{"compound": "Cs2 Sb1", "space_group": "Pnma, orthorhombic", "system": "(010) slab, 9.5 Å film", "method": "N12", "remark": "doubtful: it includes the strain energy of another functional's geometry", "surface energy γ [J/m²]": 0.17}
{"compound": "hexagonal BaBr2", "system": "(10-10) slab, 14.6 Å film", "method": "r2SCAN meta-GGA", "surface energy γ [J/m²]": 0.24}
{"compound": "P2 Sr1 Zn2", "space_group": "P-3m1, trigonal", "system": "(11-20) slab, 6.1 Å film", "method": "MACE-MPA-0 (machine-learned potential)", "surface energy γ [J/m²]": 0.72}
{"compound": "Co1 Ir1 Nb1", "space_group": "P63/mmc, hexagonal", "system": "(11-20) slab, 8.4 Å film", "method": "MS-PBEl", "remark": "doubtful: it includes the strain energy of another functional's geometry", "surface energy γ [J/m²]": 2.56}
{"compound": "Ti2VFe", "space_group": "P4/mmm", "system": "(110) surface, 4.1 Å film", "method": "DFT (PBEsol)", "surface energy γ [J/m²]": 2.21}
{"compound": "Ge1 Se3 Sr1", "space_group": "C2/m, monoclinic", "system": "(001) slab, 9.4 Å film", "method": "MS-B86bl", "remark": "doubtful: it includes the strain energy of another functional's geometry", "surface energy γ [J/m²]": 0.07}
{"compound": "Cu3 In2", "space_group": "P-3m1, trigonal", "system": "(0001) slab, 10.8 Å film", "method": "vdW-DF3-opt1", "remark": "doubtful: it includes the strain energy of another functional's geometry", "surface energy γ [J/m²]": 1.04}
{"compound": "EuPd3", "space_group": "Pm-3m", "system": "(111) surface, 4.7 Å film", "method": "HSEsol", "remark": "doubtful: it includes the strain energy of another functional's geometry", "surface energy γ [J/m²]": 1.25}
{"compound": "Cd4 Mg1 S5", "space_group": "R3m, rhombohedral", "system": "(11-20) slab, 8.2 Å film", "method": "DFT-LDA", "remark": "doubtful: it includes the strain energy of another functional's geometry", "surface energy γ [J/m²]": 0.61}
{"compound": "Co1 Fe1 Ge2 Sc1", "space_group": "I-4m2, tetragonal", "system": "(100) slab, 7.7 Å film", "method": "HSE06 hybrid DFT", "remark": "doubtful: it includes the strain energy of another functional's geometry", "surface energy γ [J/m²]": 0.70}
{"compound": "N5 Ti2 Zr3", "space_group": "Immm, orthorhombic", "system": "(010) slab, 4.4 Å film", "method": "DFT (PBEsol)", "surface energy γ [J/m²]": 1.55}
{"compound": "Ba1 Ge1 Mg1", "space_group": "P213, cubic", "system": "(110) slab, 10.2 Å film", "method": "HSE06 hybrid DFT", "surface energy γ [J/m²]": 0.58}
{"compound": "Ir1 Mn2 Si1", "space_group": "F-43m, cubic", "system": "(110) slab, 8.1 Å film", "method": "DFT-LDA", "remark": "doubtful: it includes the strain energy of another functional's geometry", "surface energy γ [J/m²]": 2.94}
{"compound": "Au1 Pd2 Y2", "space_group": "P4/mbm, tetragonal", "system": "(100) slab, 7.4 Å film", "method": "HSE06 hybrid DFT", "remark": "doubtful: it includes the strain energy of another functional's geometry", "surface energy γ [J/m²]": 1.27}
{"compound": "Ti2MoSb", "space_group": "P4/mmm", "system": "(110) surface, 9.6 Å film", "method": "r2SCAN meta-GGA", "surface energy γ [J/m²]": 1.33}
{"compound": "O2 Y1", "space_group": "C2/m, monoclinic", "system": "(010) slab, 3.7 Å film", "method": "DFT (PBEsol)", "surface energy γ [J/m²]": 1.26}
{"compound": "Ca2 La1 O6 Sb1", "space_group": "P21/c, monoclinic", "system": "(001) slab, 12.3 Å film", "method": "MACE-MPA-0 (machine-learned potential)", "remark": "doubtful: the cells may differ in a second way, such as a distortion that only some of them made, so their differences needn't come from the stated change", "surface energy γ [J/m²]": 1.34}
{"compound": "Ni1 O6 V2", "space_group": "C2/c, monoclinic", "system": "(001) slab, 8.0 Å film", "method": "PET-OMat-S (machine-learned potential)", "surface energy γ [J/m²]": 0.75}
{"compound": "Sc4CoSb", "space_group": "C2/c", "system": "(001) surface, 12.6 Å film", "method": "DFT (PBEsol)", "surface energy γ [J/m²]": 1.41}
{"compound": "Ga3 Ni2 Rh1 Zr3", "space_group": "P-62m, hexagonal", "system": "(10-10) slab, 17.9 Å film", "method": "r²SCAN+rVV10", "surface energy γ [J/m²]": 2.54}
{"compound": "NbMoPt4", "space_group": "Pmmm", "system": "(110) surface, 6.8 Å film", "method": "WC", "remark": "doubtful: it includes the strain energy of another functional's geometry", "surface energy γ [J/m²]": 2.36}
{"compound": "N5 Nb3 Ti2", "space_group": "C2/m, monoclinic", "system": "(010) slab, 8.6 Å film", "method": "DFT (PBEsol)", "surface energy γ [J/m²]": 1.39}
{"compound": "Mg1 O3 Ti1", "space_group": "P-1, triclinic", "system": "(100) slab, 10.0 Å film", "method": "rigid-ion Morse (force field)", "surface energy γ [J/m²]": 0.78}
{"compound": "Ruddlesden-Popper Sr2TiO4", "space_group": "I4/mmm, tetragonal", "system": "(001) slab, 12.5 Å film", "method": "PBEsol+U", "remark": "doubtful: it includes the strain energy of another functional's geometry", "surface energy γ [J/m²]": 0.73}
{"compound": "Mn1 Nb2 Ta2", "space_group": "I4/mmm, tetragonal", "system": "(101) slab, 12.4 Å film", "method": "r2SCAN meta-GGA", "surface energy γ [J/m²]": 2.86}
{"compound": "3R-YCuO2", "system": "(10-10) slab, 5.1 Å film", "method": "DFT-LDA", "remark": "doubtful: it includes the strain energy of another functional's geometry", "surface energy γ [J/m²]": 1.96}
{"compound": "Au4 Cs1 Rb3", "space_group": "R-3m, rhombohedral", "system": "(11-20) slab, 11.5 Å film", "method": "AM05", "remark": "doubtful: it includes the strain energy of another functional's geometry", "surface energy γ [J/m²]": 0.23}
{"compound": "Ag1 Br1 H3 N1", "space_group": "P21/m, monoclinic", "system": "(010) slab, 11.8 Å film", "method": "r²SCAN+D3(BJ)-ATM", "surface energy γ [J/m²]": 0.20}
{"compound": "VWSi4", "space_group": "P4/mmm", "system": "(101) surface, 8.8 Å film", "method": "DFT-LDA", "remark": "doubtful: it includes the strain energy of another functional's geometry", "surface energy γ [J/m²]": 2.60}
{"compound": "C5 Ta2 V1 W2", "space_group": "I4/mmm, tetragonal", "system": "(110) slab, 8.7 Å film", "method": "DFT (PBEsol)", "surface energy γ [J/m²]": 1.53}
{"compound": "As2 Hf1 Mg1", "space_group": "R3m, rhombohedral", "system": "(11-20) slab, 3.8 Å film", "method": "BEEF-vdW", "remark": "doubtful: it includes the strain energy of another functional's geometry", "surface energy γ [J/m²]": 0.71}
{"compound": "alpha-BaCu2S2", "system": "(001) slab, 5.1 Å film", "method": "r²SCAN+D4", "remark": "doubtful: it includes the strain energy of another functional's geometry", "surface energy γ [J/m²]": 0.72}